* SrMn2Sb2 (I4/mmm): r²SCAN magnetic moment 0.00 μB/atom
* Hg3ZnTe4 (I-42m): r2SCAN+rVV10 magnetic moment 0.00 μB/atom
* YInO3 (Pm-3m): HSE magnetic moment 0.00 μB/atom
* scheelite-type LiBiF4: r2SCAN+rVV10 magnetic moment 0.00 μB/atom
* Y3ZnIn2 (P-3m1, No. 164): r²SCAN magnetic moment 0.00 μB/atom
* Ga3Te (R-3m, No. 166): r2SCAN+rVV10 magnetic moment 0.00 μB/atom
* SiP2O7 (silicon pyrophosphate) (P63/m, No. 176): r2SCAN+rVV10 magnetic moment 0.00 μB/atom
* Fe2Co3 (I4/mmm): r²SCAN magnetic moment 2.27 μB/atom
* Ti2V2Co (I4/mmm, No. 139): r²SCAN (remark: the magnetic order is undecided) magnetic moment 0.00 μB/atom
* CaTi2SnO6 (Amm2, No. 38): HSE magnetic moment 0.00 μB/atom
* chalcopyrite copper aluminum ditelluride: HSE06+D3 magnetic moment 0.00 μB/atom
* LiIr2O6 (P321, No. 150): r²SCAN (remark: the magnetic order is undecided) magnetic moment 0.00 μB/atom
* Ti3O(PO4)3 (P21/m, No. 11): r2SCAN+U magnetic moment 0.00 μB/atom
* Hf2ZrN4 (Cmcm): r²SCAN magnetic moment 0.00 μB/atom
* alacránite (As8S9) (P2/c, No. 13): HSE06+D3 magnetic moment 0.00 μB/atom
* MnFe2O4 (manganese ferrite) (Imma, No. 74): r2SCAN+U magnetic moment 0.71 μB/atom [experiment: MnFe2O4 (spinel, Fd-3m): saturation moment per atom 0.643 μB]